Calculated properties

[r2SCAN+rVV10] hydroxylated (101) surface of α-cristobalite SiO₂, 4.9 OH nm⁻², all single silanols, reaction O-Hf(OMe)3* → O-HfH(OMe)2* + H2C=O (β-hydride elimination; following O-H* + Hf(OMe)4 → O-Hf(OMe)3* + MeOH; the grafted Hf is bonded to one O and one OH of the surface), 1.63 nm² supercell (remark: the saddle may be that of another motion): zero-point energy correction to the activation energy = -0.17 eV